With PET-MAD-S 1.6 (machine-learned potential), we obtain for Pt<sub>2</sub>ZnGa<sub>2</sub> in P-3m1 a formation energy from the elements of -0.66 eV atom⁻¹.

Calculations on a (100) slab of MgLa<sub>2</sub>P<sub>2</sub> (thickness ≈ 12 Å, indices referred to the ordered cell, Y substituted for the outermost La) with optPBE-vdW yield a mean density of states in a window of roughly ±0.2 eV centred on E<sub>F</sub> of 0.540 states/eV per atom.

With r²SCAN, we obtain for EuCo2P2 in I4/mmm (remark: doubtful: it relaxed to a cell whose proportions differ from the given one's by over 8%) a mean density of states in a window of roughly ±0.4 eV centred on E<sub>F</sub> of 0.979 states/eV per atom, a spin polarisation near the Fermi level of 58.03 % and a largest atomic spin magnetic moment of 6.798 μ_B.

Calculations on a neutral Cl-on-S antisite (ClS) in a sheet of AlSCl (simulation box of 36 atoms) with LDA (remark: doubtful) yield a net spin magnetization integrated over the cell of 0.000 μ_B and a largest atomic spin magnetic moment of 0.000 μ_B.

With HSE06, we obtain for a neutral O vacancy defect (VO) (site 5 of 5) in γ-PbGe<sub>4</sub>O<sub>9</sub> (supercell size: 28 atoms, reference: pure elements) (remark: doubtful: it includes the strain energy of another functional's geometry) an E<sub>f</sub> of 3.47 eV.

With GGA-PBEsol, we obtain for a neutral S vacancy (site 4 of 5) in Cd4Hg4S5Te3 in Pm (32-atom cell, from the pure elements) an E<sub>f</sub> of 1.29 eV.

Calculations on the (100) surface of Hg5SeTe4 in I-4 (15.3 Å film) with GGA-PBEsol yield a VBM depth below vacuum of 5.05 eV.

Calculations on Br substituting for S in HfZrCS in P-3m1 (1 in 8) with PET-MAD-S 1.6 (machine-learned potential) yield an energy of substitution of 2.13 eV.

Calculations on La<sub>3</sub>Co in Pnma with r²SCAN yield an atomic volume of 29.7 Å3/atom.

With r2SCAN+D3(BJ), we obtain for CuGaAl(100) surface in P4/nmm (film thickness 10.2 Å) (remark: doubtful) a mean density of states in a window of roughly ±0.2 eV centred on E<sub>F</sub> of 0.270 states/eV per atom.

Calculations on a neutral Pt vacancy defect (VPt) (next to 3 S and 3 Se) in SnPt<sub>2</sub>SSe<sub>5</sub> in P3m1 (simulation box of 36 atoms) with rVV10 yield a mean density of states in a window of roughly ±0.4 eV centred on E<sub>F</sub> of 0.395 states/eV per atom.

With HSE06, we obtain for Hf at the vanadium position (Hf<sub>V</sub>) (site 2 of 4) in ZrNb<sub>3</sub>V<sub>8</sub> in P3m1 (1 of 24 replaced) a mean density of states in a window of roughly ±0.4 eV centred on E<sub>F</sub> of 0.867 states/eV per atom.